{"compound": "ferroelectric orthorhombic hafnia", "system": "interstitial hydrogen atom, μ_tot(q = 0) = 1 μB, μ_tot(q = -1) = 0 μB, q = 0 in a metastable atomic configuration", "method": "HISS", "remark": "one charge is never the lowest (negative U); from an extrapolated curve; such barriers missed their lab check, and real ones can be far lower", "hole capture barrier E_b (classical, CCD, initial charge state q = -1) [eV]": 0.28}